Computed values

elemental silicon-I, substitutional Cd, charge +1, spin 3/2, about Td symmetry, nucleus: Si with 4 Si at 2.35 Å, 7.72 Å from the atom with the most spin, mean of 12 alike
functional: r²SCAN on HSE06 geometries
net spin on the atom (in its Voronoi cell): 0.016 electrons